First-principles data

Ba2PbCeO6 [R-3] | HSE06 | static permittivity 32.6
SrMg3SnN4 [Cm] | r2SCANh | static permittivity 17.0